When KFeCl4 (potassium iron chloride) (space group I4_1/a) is calculated with r2SCAN+rVV10, the theoretical smallest direct gap is 2.27 eV.
We ran HSE on TlBaO2Br (space group Cmcm) and found that its theoretical smallest direct gap is 2.41 eV, its crystallographic density D_x is 6.01 g/cc and its E_hull (compound itself excluded from the hull) is 69 meV per atom.
We ran HSE on FeSbTe (space group P2_1/c) and found that its theoretical smallest direct gap is 1.30 eV.
We ran HSE on LiSbS2 (space group R-3m) and found that its theoretical smallest direct gap is 1.44 eV.